## (100)-oriented tetragonal yttrium hafnium phosphide Y2HfP3 surface (space group I4/mmm), 11.6 Å film
HSE03 results
theoretical energy band gap: 0.00 eV

## TaSn2PtSe8 (space group Pm)
HISS+SOC results
theoretical energy band gap: 0.00 eV

## (110)-oriented tetragonal Hf4C3N surface (space group P4/mmm), 11.4 Å film
SOGGA results
theoretical energy band gap: 0.00 eV

## tetragonal magnesium zinc telluride MgZn2Te3 (space group I-4m2)
WC results
theoretical energy band gap: 1.32 eV